Computed values

PBEsol gives monoclinic ordered Sn0.5Ge0.25Si0.25 [Pm] a lowest optical phonon at the zone centre (negative if imaginary) of 25.28 cm⁻¹. PBEsol gives Mo_Ta in A15 AuTa3 [Pm-3n] (1 in every 24 substituted) a density of states within about 0.4 eV of the Fermi level of 1.084 states/eV per atom. OFR2 predicts that Va_Se⁰ (next to 3 Sn) in hexagonal ZnSnSe2 [P6_3mc] (32-atom supercell, elemental reference states) (remark: doubtful: it includes the strain energy of another functional's geometry) has a defect formation energy of 1.61 eV. HSE06 predicts that a (100)-oriented orthorhombic SrBaSi surface [Pnma] (film thickness 8.4 Å) has a mean distance to the nearest neighbour of 3.278 Å, a distance between the film's outermost nuclei of 7.552 Å and a shortest distance between two atoms of 3.117 Å. PBEsol gives a thin (100)-oriented layer of CuAgCaSi2 (ca. 8 Å thick, outermost silver exchanged for palladium) a work function of 4.14 eV. HSE06+D3(BJ) predicts that Cl_S (site 1 of 4) in trigonal ordered HfSSe0.75Te0.25 [P3m1] (1 in every 12 substituted) has a density of states within about 0.4 eV of the Fermi level of 0.210 states/eV per atom. HSE06 gives a (100)-oriented tetragonal NbScSi surface [I4/mmm] (film thickness 5.7 Å) (remark: doubtful: it includes the strain energy of another functional's geometry) a surface energy of 2.07 J/m². PBEsol+DMFT gives cubic Co3Ni [Pm-3m] a largest lasting moment of a d shell in the paramagnet of 0.934 μB, a largest instantaneous moment of a d shell of 1.657 μB and a mass enhancement of the quasiparticles of 2.557. PET-OMat-S (machine-learned potential) gives monoclinic InCu5Au6 [P2/m] a lowest optical phonon at the zone centre (negative if imaginary) of 28.55 cm⁻¹. HISS gives C_i⁰ in cubic In2Ni6C [Fm-3m] (supercell size: 36 atoms) a density of states within about 0.4 eV of the Fermi level of 0.363 states/eV per atom. PET-MAD-S 1.6 (machine-learned potential) predicts that monoclinic Pt5CoSc3La6 [Pm] (middle pair) has an interaction energy of the pair (negative for attraction) of -0.031 eV. r2SCAN+SOC predicts that a (110)-oriented tetragonal Ir4Ti4Zr5 surface [I4/m] (film thickness 14.9 Å) (remark: doubtful: it includes the strain energy of another functional's geometry) has a surface energy of 2.21 J/m². HSE06 predicts that P_C in cubic In2Y6C [Fm-3m] (1 in every 4 substituted) has a density of states within about 0.4 eV of the Fermi level of 0.608 states/eV per atom. rev-vdW-DF2 predicts that cubic CdAg [Pm-3m] has a density of states within about 0.4 eV of the Fermi level of 0.257 states/eV per atom. PBEsol gives an ultrathin sheet of Ag2TeI6 an electron affinity of 4.31 eV. HSE06 predicts that a neutral Cr interstitial in TiCrC [R3m] (36-atom cell, from the pure elements) (remark: doubtful: it includes the strain energy of another functional's geometry) has a defect formation energy of 3.29 eV.